Computed values

crystal & space group & case & functional & remark & result & measured \\
\hline
cubic CdSe & F-43m & (110) face, 12.9 Å film & GLLB-SC & - & computed direct band gap 2.243 eV & bulk CdSe (zincblende, F-43m): band gap 1.7 eV (300 K) \\
Zr3CN & R-3 & - & DFT (LDA) & doubtful: it includes the strain energy of another functional's geometry & formation enthalpy -1.23 eV atom⁻¹ & - \\